Ga4AlAs3Sb2 (R3m)
functional: GGA-PBEsol
lowest optical phonon at the zone centre (negative if imaginary): 35.98 cm⁻¹

rhombohedral bismuth gallium selenide Bi3GaSe6 (R3m, rhombohedral)
functional: PET-OMAD-S+D3(BJ) (machine-learned potential)
lowest optical phonon at the zone centre (negative if imaginary): 25.92 cm⁻¹

Sr2ThAg2S5 (C2/m)
functional: HSE06 hybrid DFT
lowest optical phonon at the zone centre (negative if imaginary): 36.69 cm⁻¹

TiSi2-type RuAl2, +0.5% biaxial strain in the (100) plane
functional: r2SCAN meta-GGA
lowest optical phonon at the zone centre (negative if imaginary): 132.3 cm⁻¹